Ga₂LaPd₂Sc (space group P3̄m1, no. 164), (101̄0) surface, thickness t = 7.7 Å by DFT (PBEsol) -> workfunction 3.8 eV
Cr4SbSe8 (space group R-3m) by PBEsol+DMFT -> largest persistent d-electron local moment in the paramagnet 3.354 μ_B, instantaneous d-shell moment (maximum over sites) 3.575 μ_B
Mg₂N₄SiTi (space group Pmn2₁, no. 31) by DFT (PBEsol) -> volume per atom 11 Å³ per atom
SnSSe (space group P63mc), sheet, 3 layers by DFT-LDA -> energy of cleavage 0.2 J m-2
AgPd₅Se (space group P4/mmm, no. 123), Mn-for-Pd substitution (12-fold site), 1-in-20 replacement by DFT (PBEsol) -> density of states N(E) averaged over approximately E_F ± 0.4 eV 0.500 states/eV per atom, spin polarization around the Fermi energy -6.43 %, net spin magnetic moment per cell 4.712 μ_B, maximum local spin moment 4.112 μ_B
AgC2S2O6F6 (space group P-1), sheet, 1 layer by r2SCAN+D3(BJ) -> energy of cleavage 0.1 J m-2
CrMn2C (space group Cmcm), neutral Mn vacancy, 24-atom cell by vdW-DF-C09 -> density of states N(E) averaged over approximately E_F ± 0.4 eV 0.981 states/eV per atom
Nb₁₄PtRu (space group Cmmm, no. 65), neutral H at an interstitial site, calculated in a cell of 32 atoms by r2SCAN+SOC -> density of states N(E) averaged over approximately E_F ± 0.4 eV 0.849 states/eV per atom